Calculated properties

formula  space group  theory  ΔE vs. competing phases [meV per atom]
Cs$_{3}$LaF$_{6}$  R-3  r2SCAN meta-GGA  35